First-principles data

Task: estimate the G0W0 from r2SCAN result for Pb$_{3}$BiAuS$_{5}$ in #8 (start: r²SCAN, carriers: electrons).
Answer: m$_{e}$* (G0W0, lightest direction) 0.25 m₀, largest principal electron effective mass (G₀W₀) 1.06 m₀, assured electron density-of-states effective mass (G0W0) 0.40 m₀, G0W0 Fermi surface complexity factor for electrons 1.2 and assured G₀W₀ conduction-band complexity factor 1.1